Simulation summary

HgZnSe2 in I-42d by r2SCAN → mean atomic volume 25.8 Å³ per atom
(010) Ag4CuIn surface in Amm2, no. 38, film thickness 4.4 Å by HSE06 → electronic DOS in a window of about ±0.2 eV centered on the Fermi energy 0.358 states/eV per atom
Nb5CrCN5 in Pm, no. 6, Hf incorporated on the Nb sublattice (Hf_Nb) (site 2 of 5), 1/10 substitution by PBEsol (remark: not the ground state) → substitution energy E_sub -1.10 eV
(100) RbAgO2 surface in C2/c, no. 15, film thickness 13.1 Å by HSE06 → specific surface energy 0.41 J/m²
Ag3TeSe3Br in R3m, no. 160 by PBEsol → calculated maximum gap around the Fermi energy 0.608 eV, calculated gap between the highest occupied and lowest unoccupied levels 0.608 eV
In4Au8Bi3Sb in Fmm2 by PET-OMat-S (machine-learned potential) → mean atomic volume 24.7 Å³ per atom
RhAl3S6 in R-3, no. 148 by SevenNet-l3i5+D3(BJ) (machine-learned potential) → lowest zone-centre optic mode frequency (negative when imaginary) 126.2 cm^-1
ordered AlP0.5As0.5, film, in (110) orientation,, around 8 Å in thickness by WC → calculated E_g^dir 1.485 eV